First-principles data

- TiNiTe₄ (No. 10): SCAN N(E) within ~0.2 eV of EF 0.609 states/eV per atom
- GdAu (No. 221), at 4 GPa: r2SCAN meta-GGA (remark: doubtful) N(E) within ~0.2 eV of EF 0.699 states/eV per atom, mean Fermi speed 6.054 10⁵ m/s, spin polarisation in the vicinity of the Fermi level 7.03 %